With HSE06, we obtain for Liᵢ⁰ in orthorhombic ZrGeSiN₄ (I2₁2₁2₁) (28-atom host supercell, chemical potentials taken from the elemental phases) (remark: doubtful: it includes the strain energy of another functional's geometry) a defect formation enthalpy ΔH_f of 2.2 eV.
With r²SCAN, we obtain for tetragonal SrAu₂Al₂ (P4/nmm) a ΔE_f of -0.7 eV/atom.
With PET-OMat-S (machine-learned potential), we obtain for FePt4Ni3 (I4/mmm) a C44 of 113.0 GPa, a ν_H of 0.201, a longitudinal sound velocity v_l (polycrystalline) of 3.924 km/s, an isotropic aggregate V_S of 2.400 km/s and a Θ_D (elastic) of 332.1 K.
With PBEsol, we obtain for the hexagonal Ni₂SnSb (112̄0) surface (P6̄m2) (film 9.8 angstroms in thickness) an electron work function of 4.7 eV.
With r2SCAN-L, we obtain for the orthorhombic CuGe₂As₃ (010) surface (Imm2) (film 5.9 angstroms in thickness) a N(E) within ~0.2 eV of E_F of 0.229 states/eV per atom.
Calculations on a neutral Hf vacancy (site 1 of 2) in Hf3ZrO8 (I-42m) (24-atom cell) with r2SCAN+rVV10 yield a total magnetic moment per cell of 4 μB and a largest atomic spin magnetic moment of 0.743 μB.
With SOGGA, we obtain for the (110) surface of Hf6N5 (C2/m) (9.1 Å film) an electron work function of 3.5 eV.
Calculations on Au_Zn in rhombohedral MgHg₂ZnS₄ (R3m) (substitution level 1/4) with HSE06 (remark: doubtful) yield a total magnetic moment per cell of 1 μB.